Within r²SCAN, TlGaTe2 (thallium gallium telluride) (space group #140) is found to have a theoretical density of 6.92 g/cm3, a formation energy ΔE_cp relative to the most competing phases of -69 meV atom⁻¹ and a cohesive energy of 2.82 eV per atom.
Within rev-vdW-DF2, Au4Cs (space group #69) is found to have a theoretical density of 9.37 g/cm3, a formation energy ΔE_cp relative to the most competing phases of 70 meV atom⁻¹ and a DOS at E_F of 0.30 per eV per atom.
Al4Ca3SrGe4 (space group #187) was studied in r²SCAN, where its theoretical density equals 3.59 g/cm3, its formation energy ΔE_cp relative to the most competing phases equals 30 meV atom⁻¹, its cohesive energy equals 3.70 eV per atom and its DOS at E_F equals 0.34 per eV per atom.
Within r²SCAN+U, Pt2Fe2O7 (space group #2) is found to have a theoretical density of 8.65 g/cm3.
ZnTcTi3 (space group #107) was studied in r²SCAN, where its theoretical density equals 6.55 g/cm3, its cohesive energy equals 4.70 eV per atom and its DOS at E_F equals 0.894 per eV per atom.
Within r²SCAN, Ga12HgRb4Sb6P4 (space group #217) is found to have a theoretical density of 5.49 g/cm3, a formation energy ΔE_cp relative to the most competing phases of 27 meV atom⁻¹ and a cohesive energy of 2.83 eV per atom.
SnPd2Mg (space group #225) was studied in r²SCAN, where its theoretical density equals 8.85 g/cm3, its formation energy ΔE_cp relative to the most competing phases equals -19 meV atom⁻¹, its cohesive energy equals 3.96 eV per atom and its DOS at E_F equals 0.33 per eV per atom.
Within r²SCAN, AlGaRu (space group #129) is found to have a theoretical density of 7.91 g/cm3, a formation energy ΔE_cp relative to the most competing phases of 63 meV atom⁻¹, a cohesive energy of 4.80 eV per atom and a DOS at E_F of 0.07 per eV per atom.
Bi4Te (space group #156) was studied in r²SCAN+rVV10, where its theoretical density equals 9.20 g/cm3, its formation energy ΔE_cp relative to the most competing phases equals 32 meV atom⁻¹, its cohesive energy equals 2.58 eV per atom and its DOS at E_F equals 0.126 per eV per atom.
Within r²SCAN, HfTl2Si3O9 (space group #176) is found to have a theoretical density of 6.24 g/cm3, a formation energy ΔE_cp relative to the most competing phases of -20 meV atom⁻¹ and a cohesive energy of 6.13 eV per atom.
Within r²SCAN, Cu2ThP2 (space group #164) is found to have a theoretical density of 7.74 g/cm3 and a cohesive energy of 4.98 eV per atom.
Within r²SCAN, Ga2GeO5 (space group #62) is found to have a theoretical density of 5.10 g/cm3, a formation energy ΔE_cp relative to the most competing phases of 33 meV atom⁻¹ and a cohesive energy of 4.92 eV per atom. Measurements on Ga2GeO5 (Pnnm) find a density of 4.98 g/cm³.
Within r²SCAN, HfTaB2 (space group Amm2) is found to have a theoretical density of 13.18 g/cm3, a formation energy ΔE_cp relative to the most competing phases of 10 meV atom⁻¹, a cohesive energy of 7.51 eV per atom and a DOS at E_F of 0.30 per eV per atom.
Pd5Rh4Ge (space group #83) was studied in r²SCAN, where its theoretical density equals 11.77 g/cm3, its formation energy ΔE_cp relative to the most competing phases equals 138 meV atom⁻¹, its cohesive energy equals 4.65 eV per atom and its DOS at E_F equals 1.16 per eV per atom.
MgCsH3 (space group #194) was studied in r²SCAN, where its theoretical density equals 3.13 g/cm3, its formation energy ΔE_cp relative to the most competing phases equals 0 meV atom⁻¹ and its cohesive energy equals 2.21 eV per atom.
ZrNb2Pb (space group P42/mmc) was studied in r²SCAN, where its theoretical density equals 9.91 g/cm3, its formation energy ΔE_cp relative to the most competing phases equals 166 meV atom⁻¹, its cohesive energy equals 5.33 eV per atom and its DOS at E_F equals 1.45 per eV per atom.